orthorhombic Ge$_{2}$PdRu (Pmn2$_{1}$, no. 31), (100) plane strained biaxially by +1.5%; RPBE; energy relative to the unstrained structure: 5.737 meV/atom; avg. in-plane stress (+ = tension): 3.825 GPa
monoclinic CNa$_{2}$O$_{3}$ (C2/m, no. 12), +3% biaxial strain parallel to (010), zero out-of-plane strain; PBE; energy relative to the unstrained structure: 4.747 meV/atom; avg. in-plane stress (+ = tension): 2.282 GPa
tetragonal Mg$_{2}$OS (P4/mmm, no. 123), (001) plane strained biaxially by +0.5%; PBEsol; energy relative to the unstrained structure: 0.401 meV/atom; avg. in-plane stress (+ = tension): 1.055 GPa
Fe3CoNi2 (P4/mmm), +2% biaxial strain in the (001) plane, other dimensions held; SevenNet-0 (machine-learned potential); energy relative to the unstrained structure: 8.874 meV/atom; avg. in-plane stress (+ = tension): 6.085 GPa